Crystal & Space group & Case & Functional & μ(Hf) at the transition state [μB] & Transition-state relaxation volume [Å3] & d$_{min}$(Hf-Al) at the TS [Å] & d$_{min}$(Hf-Ti) at the TS [Å] \\
\hline
Al$_{3}$Ti & I4/mmm & vacancy-assisted Hf migration, on Al's site, paired with a vacancy of Al & r2SCAN & 0.17 & 7.0 & 2.76 & 2.82 \\